First-principles data

[PBEsol+SOC] CsNa2TaS4 [I-42m, no. 121]: calculated band-gap energy = 2.5 eV